Ti2Mg5 (space group R-3m) / EAM (force field) / lowest optical phonon at the zone centre (negative if imaginary) 43.47 cm⁻¹
Al2In3As2Sb3 (space group Cm, #8), +2% biaxial strain in the (001) plane, other dimensions held / DFT (r2SCAN) / energy relative to the unstrained cell 8.945 meV/atom / mean in-plane stress, positive in tension 2.298 GPa
C6H8O4 (space group P1, #1), at 4 GPa / HISS (remark: doubtful) / hole mass (harmonic mean over directions) 2.847 m_e
ReMnSn2O6 (space group Fm-3m, #225) / r2SCAN-L (remark: doubtful) / magnetic moment 0.16 μB/atom
Mn2YO6 (space group P-31m, #162) / TASK / magnetic moment 0.56 μB/atom
C10H10Ru (space group Pnma, #62), +1.5% shear strain between [100] and [001] / rVV10 / calculated band gap 3.13 eV
Hg4CdZnS2Se4 (space group Cm, #8) / DFT (r2SCAN) / shortest distance from S to its first shell of neighbours 2.341 Å / longest distance from S to its first shell of neighbours 2.598 Å
CdZn7S7Se (space group P3m1) / SCAN / calculated band gap 1.24 eV
Ni2Pd2Co (space group I4mm, #107) / PET-OMat-S (machine-learned potential) / formation energy 0.03 eV/atom
AlCsS2 (space group C2/c, #15), -0.75% uniaxial strain along [010] / evGW0@r2SCAN / calculated smallest direct gap 5.654 eV
Pd2CuGa (space group P4/mmm), +0.8% biaxial strain in the (001) plane / DFT (r2SCAN) / strain normal to the (001) plane -1.095 %
B5AlN4P2 (space group R3, #146), +1% biaxial strain in the (0001) plane / GFN1-xTB (tight binding) / volume 9.3 Å³/atom